{"formula": "Au2 Ba1 Ga1 Si1", "sg": "#129", "case": "neutral vacant barium site, 30-atom supercell, referenced to the pure elements", "xc": "r²SCAN", "formation enthalpy [eV]": 3.6}
{"formula": "B4 Mo1 Nb1 Ta2", "sg": "#38", "case": "neutral vacant boron site (site 1 of 3), 24-atom supercell, referenced to the pure elements", "xc": "r²SCAN", "formation enthalpy [eV]": 2.3}
{"formula": "C3 Mo1 Si2", "sg": "#186", "case": "neutral vacant carbon site (next to 4 Si), 48-atom supercell, referenced to the pure elements", "xc": "SOGGA", "formation enthalpy [eV]": 1.9}
{"formula": "Hg1 Te2 Zn1", "sg": "#1", "case": "neutral vacant mercury site (site 2 of 3), 24-atom supercell, referenced to the pure elements", "xc": "r²SCAN", "formation enthalpy [eV]": 1.6}
{"formula": "Al1 As3 Ga1 In1", "sg": "#5", "case": "neutral gallium on the arsenic site (next to 2 Al, 1 Ga and 1 In), 36-atom supercell, referenced to the pure elements", "xc": "SCAN+rVV10", "remark": "doubtful: it includes the strain energy of another functional's geometry", "formation enthalpy [eV]": 2.5}
{"formula": "KCrC4H4O10", "sg": "#12", "case": "neutral vacant oxygen site (site 1 of 3), 40-atom supercell, referenced to the pure elements", "xc": "GGA-PBEsol", "formation enthalpy [eV]": 4.1}
{"formula": "Bi1 Sb3 Y4", "sg": "#221", "case": "neutral antimony on the bismuth site, 32-atom supercell, referenced to the pure elements", "xc": "r2SCAN+rVV10", "formation enthalpy [eV]": -0.6}
{"formula": "ScVO4", "sg": "P2/c", "case": "neutral V-on-Sc antisite, 48-atom cell, from the pure elements", "xc": "BLYP", "remark": "doubtful: it includes the strain energy of another functional's geometry", "formation enthalpy [eV]": 3.7}
{"formula": "La3Pt4Ge4", "sg": "Immm", "case": "neutral La vacancy (12-fold site), 33-atom cell, from the pure elements", "xc": "HSE", "remark": "doubtful: it includes the strain energy of another functional's geometry", "formation enthalpy [eV]": 5.0}
{"formula": "ScFe5Ga7", "sg": "Cm", "case": "neutral Fe vacancy (next to 3 Fe and 7 Ga), 26-atom cell, from the pure elements", "xc": "r²SCAN", "formation enthalpy [eV]": 1.2}
{"formula": "Al1 S2 Sn1", "sg": "#166", "case": "neutral vacant aluminum site, 28-atom supercell, referenced to the pure elements", "xc": "r2SCAN+rVV10", "remark": "doubtful: it includes the strain energy of another functional's geometry", "formation enthalpy [eV]": 3.5}
{"formula": "S2 Th1", "sg": "#225", "case": "neutral vacant sulfur site, supercell of 48 atoms, under sulfur-rich conditions", "xc": "r²SCAN", "formation enthalpy [eV]": 4.4}
{"formula": "Cl4 O1 Ru1 Tl1", "case": "neutral vacant chlorine site in a sheet, 28-atom supercell, referenced to the pure elements", "xc": "GGA-PBEsol", "formation enthalpy [eV]": 1.4}
{"formula": "C14 Be2W", "case": "neutral beryllium on the tungsten site, supercell of 36 atoms, under tungsten-rich conditions", "xc": "r²SCAN", "formation enthalpy [eV]": 2.9}
{"formula": "As1 F6 H1 K2", "sg": "#1", "case": "neutral vacant fluorine site (site 5 of 6), 30-atom supercell, referenced to the pure elements", "xc": "GGA-PBEsol", "formation enthalpy [eV]": 4.4}
{"formula": "Si5GeSn4", "sg": "Imm2", "case": "neutral Sn vacancy (site 3 of 4), 30-atom cell, from the pure elements", "xc": "r²SCAN", "formation enthalpy [eV]": 3.3}
{"formula": "In4GaAl3P8", "sg": "Pm", "case": "neutral In vacancy (site 4 of 4), 32-atom cell, from the pure elements", "xc": "DFT-LDA", "remark": "doubtful: it includes the strain energy of another functional's geometry", "formation enthalpy [eV]": 4.1}
{"formula": "K2Cd2STe2", "sg": "C2/m", "case": "neutral Te vacancy, 28-atom cell, from the pure elements", "xc": "mBEEF", "remark": "doubtful: it includes the strain energy of another functional's geometry", "formation enthalpy [eV]": 2.3}
{"formula": "Cd1 Hg1 Mg1 S3", "sg": "#8", "case": "neutral vacant mercury site (site 2 of 2), 24-atom supercell, referenced to the pure elements", "xc": "r²SCAN", "formation enthalpy [eV]": 3.3}
{"formula": "C1 N2 O3 Ti6", "sg": "#2", "case": "neutral carbon on the nitrogen site, 36-atom supercell, referenced to the pure elements", "xc": "HSE", "remark": "doubtful: it includes the strain energy of another functional's geometry", "formation enthalpy [eV]": 1.2}
{"formula": "P1 Te1 Y2", "sg": "#166", "case": "neutral vacant phosphorus site, 28-atom supercell, referenced to the pure elements", "xc": "r2SCAN+SOC", "remark": "doubtful: it includes the strain energy of another functional's geometry", "formation enthalpy [eV]": 4.6}
{"formula": "Ba2 Sr7", "sg": "#162", "case": "neutral strontium on the barium site, supercell of 27 atoms, under barium-rich conditions", "xc": "PBEsol+D3", "remark": "doubtful: it includes the strain energy of another functional's geometry", "formation enthalpy [eV]": -0.2}
{"formula": "Ag3 Sc2", "sg": "#139", "case": "neutral scandium on the silver site (next to 6 Ag and 8 Sc), supercell of 25 atoms, under scandium-rich conditions", "xc": "r2SCAN+D3(BJ)-ATM+SOC", "remark": "doubtful: it includes the strain energy of another functional's geometry", "formation enthalpy [eV]": 0.6}
{"formula": "As2 Na1 Pt1 Rb1", "sg": "#15", "case": "neutral lithium in an interstitial position, 30-atom supercell, referenced to the pure elements", "xc": "HSE", "remark": "doubtful: it includes the strain energy of another functional's geometry", "formation enthalpy [eV]": 0.9}